Calculated properties

transition-state theory on rev-vdW-DF2//r²SCAN+rVV10 run on dehydrated a-SiO₂ (1.4 free OH nm⁻², strained and exposed Si), reaction O-H* + SiHCl3 → O-SiHCl2* + HCl, surface cell area 1.45 nm², p = 10 Pa (remark: this method missed its lab check on sticking probabilities; a higher saddle may lie on the way; one patch of a glass that a learned potential made; the slab has a lower form; with estimated vibrations) finished: log10 of the rate constant of the reaction from the adsorbed state in s⁻¹ (250 °C) = 3.0